Simulation summary

| formula | symmetry | system | theory | result |
|---|---|---|---|---|
| AgZnSH | R-3m | - | r2SCAN | lowest optical phonon at the zone centre (negative if imaginary) -73.81 cm⁻¹; mean electronic relative permittivity 7.090; long-wavelength refractive index (mean over directions) 2.663; birefringence (extraordinary less ordinary index) 0.044 |
| cubic boron monoarsenide | - | +0.8% uniaxial deformation along [110] | r2SCAN | lowest optical phonon at the zone centre (negative if imaginary) 690.4 cm⁻¹ |
| Y2AuZnSi2 | P-6m2 | - | vdW-DF-C09 | lowest optical phonon at the zone centre (negative if imaginary) 54.99 cm⁻¹ |
| CdI2-type silicon(IV) sulfide | - | +1.5% uniaxial deformation along [11-20] | optB88-vdW | lowest optical phonon at the zone centre (negative if imaginary) 229.4 cm⁻¹ |
| ZrTi2CuO | I4/mcm | - | SevenNet-l3i5 (machine-learned potential) | lowest optical phonon at the zone centre (negative if imaginary) 83.80 cm⁻¹ |
| VRh3Ga2 | P4/mmm | - | HSEsol | lowest optical phonon at the zone centre (negative if imaginary) 90.73 cm⁻¹ |
| BaNb2O6 | C2/m | - | HSE06 | lowest optical phonon at the zone centre (negative if imaginary) 86.69 cm⁻¹ |
| Cd3Hg2S4Te | Imm2 | - | LDA | lowest optical phonon at the zone centre (negative if imaginary) 18.39 cm⁻¹ |
| HfPtGe | P6_3mc | - | PBEsol | lowest optical phonon at the zone centre (negative if imaginary) 73.17 cm⁻¹ |
| L12 FePd3 | Pm-3m | biaxially strained by +1.5% in the (110) plane | SevenNet-l3i5 (machine-learned potential) | lowest optical phonon at the zone centre (negative if imaginary) 102.8 cm⁻¹ |
| Ga6N2P2SbAs | P1 | - | MACE-MPA-0 (machine-learned potential) | lowest optical phonon at the zone centre (negative if imaginary) 66.86 cm⁻¹ |
| TiPt6Pd | P4/mmm | P = 15 GPa | HISS | lowest optical phonon at the zone centre (negative if imaginary) 97.27 cm⁻¹ |